r2SCAN predicts that Nb2O3 [C2/c] has a mass density of 6.70 g/cm³, a decomposition energy ΔE<sub>d</sub> (compound minus competing phases) of 155 meV/atom, an energy of cohesion of 6.71 eV per atom and a DOS(E<sub>F</sub>) of 0.07 per eV per atom.

r2SCAN predicts that TiGaSn [P2, monoclinic] has a mass density of 5.89 g/cm³, a decomposition energy ΔE<sub>d</sub> (compound minus competing phases) of 90 meV/atom, an energy of cohesion of 3.88 eV per atom and a DOS(E<sub>F</sub>) of 0.39 per eV per atom.

r2SCAN gives Cu<sub>6</sub>In [P4/mmm, tetragonal] a mass density of 8.64 g/cm³, a decomposition energy ΔE<sub>d</sub> (compound minus competing phases) of 27 meV/atom, an energy of cohesion of 3.67 eV per atom and a DOS(E<sub>F</sub>) of 0.31 per eV per atom.

r2SCAN gives ordered Cs<sub>0.25</sub>K<sub>0.5</sub>Li<sub>0.25</sub>Ge<sub>0.5</sub>Si<sub>0.5</sub> [P2<sub>1</sub>2<sub>1</sub>2<sub>1</sub>, orthorhombic] a mass density of 2.81 g/cm³, a decomposition energy ΔE<sub>d</sub> (compound minus competing phases) of 5 meV/atom and an energy of cohesion of 2.89 eV per atom.

r2SCAN predicts that ordered Zr<sub>0.5</sub>Ti<sub>0.5</sub>N [P4/mmm, tetragonal] has a mass density of 6.35 g/cm³, a decomposition energy ΔE<sub>d</sub> (compound minus competing phases) of 87 meV/atom, an energy of cohesion of 6.85 eV per atom and a DOS(E<sub>F</sub>) of 0.41 per eV per atom.

r2SCAN+U gives W<sub>4</sub>B<sub>6</sub>O<sub>15</sub> [R3, rhombohedral] a mass density of 5.83 g/cm³ and a decomposition energy ΔE<sub>d</sub> (compound minus competing phases) of 84 meV/atom.

r2SCAN gives TiCrGe [P-62m, hexagonal] a mass density of 6.34 g/cm³, an energy of cohesion of 4.46 eV per atom and a DOS(E<sub>F</sub>) of 0.422 per eV per atom.

r2SCAN gives MgHf<sub>2</sub>Ta<sub>2</sub>C<sub>2</sub> [P6<sub>3</sub>/mmc, hexagonal] a mass density of 11.33 g/cm³, a decomposition energy ΔE<sub>d</sub> (compound minus competing phases) of 63 meV/atom, an energy of cohesion of 7.09 eV per atom and a DOS(E<sub>F</sub>) of 0.37 per eV per atom.

r2SCAN+rVV10 predicts that Y2CoSe2F4 [Pm] has a mass density of 5.52 g/cm³, a decomposition energy ΔE<sub>d</sub> (compound minus competing phases) of 41 meV/atom and an energy of cohesion of 5.64 eV per atom.

r2SCAN+rVV10 gives SnGeSiS<sub>6</sub> [P1, triclinic] (non-spin-polarized) a mass density of 3.30 g/cm³ and an energy of cohesion of 3.90 eV per atom.

r2SCAN+U predicts that ZnMn2(PO4)2·H2O [P21/c] has a mass density of 3.67 g/cm³ and a decomposition energy ΔE<sub>d</sub> (compound minus competing phases) of -4 meV/atom.

r2SCAN predicts that Sr<sub>3</sub>AlWN<sub>5</sub> [P2<sub>1</sub>/c, monoclinic] has a mass density of 5.46 g/cm³, a decomposition energy ΔE<sub>d</sub> (compound minus competing phases) of 43 meV/atom and an energy of cohesion of 5.32 eV per atom.

r2SCAN+rVV10 predicts that Pd<sub>2</sub>Ir<sub>2</sub>S<sub>5</sub> [Pc, monoclinic] has a mass density of 8.56 g/cm³, a decomposition energy ΔE<sub>d</sub> (compound minus competing phases) of 103 meV/atom and an energy of cohesion of 4.78 eV per atom.

r2SCAN gives Hf<sub>2</sub>TiN<sub>4</sub> [Pnma, orthorhombic] a mass density of 9.87 g/cm³, a decomposition energy ΔE<sub>d</sub> (compound minus competing phases) of 40 meV/atom and an energy of cohesion of 7.00 eV per atom.

r2SCAN+rVV10 predicts that Zr2SiSe6 [Pm] has a mass density of 4.80 g/cm³, a decomposition energy ΔE<sub>d</sub> (compound minus competing phases) of 44 meV/atom and an energy of cohesion of 4.84 eV per atom.

r2SCAN predicts that Nb<sub>2</sub>Ge [Pnma, orthorhombic] (non-spin-polarized) has a mass density of 8.36 g/cm³, an energy of cohesion of 6.09 eV per atom and a DOS(E<sub>F</sub>) of 0.367 per eV per atom.